* Pb6CdSnSe8 [P2/m]: HSE06 hybrid DFT computed energy band gap 0.48 eV
* ZrTiSnS6 [R3]: GLLB-SC computed energy band gap 1.32 eV
* YPtAlGe [Cmcm]: r2SCAN meta-GGA computed energy band gap 0.00 eV
* Hf4ZrTiN4O6 [Cm]: M06-2X computed energy band gap 6.38 eV
* BaAg2SiO3Se [Cmm2], ε_biax = +2% in the (100) plane: r2SCAN meta-GGA computed energy band gap 0.50 eV
* Ta2Ag [Fmmm]: rSCAN computed energy band gap 0.00 eV
* Pt4NiCu5 [P4/mmm], ε_biax = +2% in the (001) plane: r2SCAN meta-GGA computed energy band gap 0.00 eV
* MnNi2 [P21/m], uniaxial ε_[100] = +3%, ε⊥ = 0: HSE12s computed energy band gap 0.00 eV
* half-Heusler TiPtGe [F-43m], +2.4% (110) biaxial strain, out-of-plane dimension fixed: DFT-LDA computed energy band gap 0.72 eV
* YInSe3 [R3m]: r2SCAN+D3(BJ) computed energy band gap 1.08 eV
* La3ScBiSb3 [Amm2], lattice fixed to that of La3YBiSb3: GAM computed energy band gap 0.00 eV
* CaYAg2Ga4 [Amm2]: r2SCAN meta-GGA computed energy band gap 0.00 eV